{"formula": "the gas-phase reaction SiCl3(NH2) → SiCl3 + NH2", "xc": "CCSD(T)//PBE0-D3(BJ)", "remark": "not checked against measurements", "bond-breaking enthalpy at 298 K [kJ mol⁻¹]": 457.7}
{"formula": "gas-phase reaction Fe(C2Me2)(CO)4 → Fe(CO)4 + butyne", "case": "C2Me2: 2-butyne, butyne: 2-butyne", "xc": "CCSD(T)//PBE0-D3(BJ)", "remark": "a ground state's spin is unsure; a large T1 diagnostic", "bond-breaking enthalpy at 298 K [kJ mol⁻¹]": 148.5}
{"formula": "gas-phase reaction CoCp(CO)(NCMe) → CoCp(NCMe) + CO", "case": "NCMe: acetonitrile", "xc": "ωB97M-V//PBE0-D3(BJ)", "remark": "this method missed its lab check; unsure, as CCSD(T) disagrees; a ground state's spin is unsure", "bond-breaking enthalpy at 298 K [kJ mol⁻¹]": 87.1, "Gibbs free energy of reaction at 298 K and 1 bar [kJ mol⁻¹]": 38, "Gibbs free energy of reaction at 500 K and 1 bar [kJ mol⁻¹]": 4, "Gibbs free energy of reaction at 700 K and 1 bar [kJ mol⁻¹]": -30}
{"formula": "the gas-phase reaction BMe2(NHtBu) → BMe2 + NHtBu", "xc": "ωB97M-V//PBE0-D3(BJ)", "remark": "not checked against measurements", "bond-breaking enthalpy at 298 K [kJ mol⁻¹]": 542.7, "Gibbs free energy of reaction at 298 K and 1 bar [kJ mol⁻¹]": 483, "Gibbs free energy of reaction at 500 K and 1 bar [kJ mol⁻¹]": 441, "Gibbs free energy of reaction at 700 K and 1 bar [kJ mol⁻¹]": 399}
{"formula": "gas-phase reaction Ru(CO)4(OH2) → Ru(CO)4 + H2O", "xc": "PBE0-D3(BJ)", "remark": "this method missed its lab check", "bond-breaking enthalpy at 298 K [kJ mol⁻¹]": 31.2, "ΔrS(298 K, 1 bar) [J/(mol K)]": 133}
{"formula": "gas-phase reaction AlBr3(OH2) → AlBr3 + H2O", "xc": "CCSD(T)//PBE0-D3(BJ)", "bond-breaking enthalpy at 298 K [kJ mol⁻¹]": 104.4}
{"formula": "gas-phase reaction AlMe2Cl(CO) → AlMe2Cl + CO", "xc": "ωB97M-V//PBE0-D3(BJ)", "remark": "this method missed its lab check", "bond-breaking enthalpy at 298 K [kJ mol⁻¹]": 28.3, "Gibbs free energy of reaction at 298 K and 1 bar [kJ mol⁻¹]": -13, "Gibbs free energy of reaction at 500 K and 1 bar [kJ mol⁻¹]": -41, "Gibbs free energy of reaction at 700 K and 1 bar [kJ mol⁻¹]": -69}
{"formula": "gas-phase reaction B(OEt)3 → B(OEt)2 + OEt", "xc": "PBE0-D3(BJ)", "remark": "not checked against measurements", "bond-breaking enthalpy at 298 K [kJ mol⁻¹]": 535.7, "ΔrS(298 K, 1 bar) [J/(mol K)]": 220}
{"formula": "gas-phase reaction AlCl2(NHEt) → AlCl2 + NHEt", "xc": "CCSD(T)//PBE0-D3(BJ)", "remark": "not checked against measurements", "bond-breaking enthalpy at 298 K [kJ mol⁻¹]": 421.3}
{"formula": "the gas-phase reaction Te(NMe2) → Te + NMe2", "xc": "CCSD(T)//PBE0-D3(BJ)", "remark": "not checked against measurements; spin-orbit coupling is treated only roughly", "bond-breaking enthalpy at 298 K [kJ mol⁻¹]": 185.4}
{"formula": "the gas-phase reaction Zn(NMe2)(OH) → Zn(NMe2) + OH", "xc": "r²SCAN-D4//PBE0-D3(BJ)", "remark": "not checked against measurements", "bond-breaking enthalpy at 298 K [kJ mol⁻¹]": 402.3}
{"formula": "gas-phase reaction SnCl3(OCH2CF3) → SnCl3 + OCH2CF3", "xc": "ωB97M(2)//PBE0-D3(BJ)", "remark": "not checked against measurements", "bond-breaking enthalpy at 298 K [kJ mol⁻¹]": 319.0}